Computed values

[PBEsol] HfWTiN3 [P-3m1, no. 164]: elastic constant C33 = 438.5 GPa, elastic constant C44 = 219.6 GPa, Poisson's ratio (Hill average) = 0.310, longitudinal speed of sound in a polycrystal = 6.380 km/s, transverse speed of sound in a polycrystal = 3.349 km/s, elastic Debye temperature = 514.1 K
[PBEsol] TiMo2Ru [I4/mmm, no. 139]: elastic constant C33 = 439.0 GPa, elastic constant C44 = 92.51 GPa, Poisson's ratio (Hill average) = 0.311, longitudinal speed of sound in a polycrystal = 6.424 km/s, transverse speed of sound in a polycrystal = 3.364 km/s, elastic Debye temperature = 456.4 K
[r2SCAN] Ba2RuRhSn2 [P-4m2, no. 115]: elastic constant C33 = 34.06 GPa, elastic constant C44 = 12.56 GPa, Poisson's ratio (Hill average) = 0.254, longitudinal speed of sound in a polycrystal = 3.113 km/s, transverse speed of sound in a polycrystal = 1.788 km/s, elastic Debye temperature = 192.3 K
[PBEsol] WCrN [P4/nmm, no. 129]: elastic constant C33 = 579.8 GPa, elastic constant C44 = 119.1 GPa, Poisson's ratio (Hill average) = 0.298, longitudinal speed of sound in a polycrystal = 6.527 km/s, transverse speed of sound in a polycrystal = 3.502 km/s, elastic Debye temperature = 532.4 K
[PBEsol] Sc3GeS2 [P-3m1, no. 164]: elastic constant C33 = 148.0 GPa, elastic constant C44 = 79.07 GPa, Drude plasma energy (mean over directions) = 3.615 eV, Drude plasma energy (in the basal plane) = 3.839 eV, Drude plasma energy (along c) = 3.121 eV, resistivity times mean free path, ρλ (mean over directions) = 18.47 10⁻¹⁶ Ω m²
[PBEsol] TiNb2AlC2 [P63/mmc]: elastic constant C33 = 337.1 GPa, elastic constant C44 = 157.3 GPa, Poisson's ratio (Hill average) = 0.227, longitudinal speed of sound in a polycrystal = 7.875 km/s, transverse speed of sound in a polycrystal = 4.678 km/s, elastic Debye temperature = 658.7 K
[PBEsol] Ti5Fe [P4/mmm]: elastic constant C33 = 167.8 GPa, elastic constant C44 = 62.64 GPa, Poisson's ratio (Hill average) = 0.325, longitudinal speed of sound in a polycrystal = 6.167 km/s, transverse speed of sound in a polycrystal = 3.142 km/s, elastic Debye temperature = 423.2 K
[HSE06] CaRh3GaGe [P-6m2, no. 187]: elastic constant C33 = 280.4 GPa, elastic constant C44 = 83.57 GPa, Poisson's ratio (Hill average) = 0.282, longitudinal speed of sound in a polycrystal = 5.521 km/s, transverse speed of sound in a polycrystal = 3.040 km/s, elastic Debye temperature = 391.9 K